DFT results

| crystal | case | method | remark | energy change from the isolated neutral site and gaseous NH₃ to the initial state [eV] | transition-state energy, E_TS, with the bare neutral site and NH₃ in the gas phase as the energy zero [eV] |
|---|---|---|---|---|---|
| non-defective Al-O bond near the Al₂O₃-on-In₀.₅Ga₀.₅As(001) interface (As-terminated) | 1.0 Å into the amorphous Al2O3 from interface 1, the upper As-terminated (001) face of In0.5Ga0.5As against Al2O3, total charge 0, reaction: Al-O + NH3 → Al-NH2 + H-O | HSE06 | one path at one site in one model; the bonds that change differ from those named; an end point may not be fully relaxed; not checked against measurements | -0.35 | 2.50 |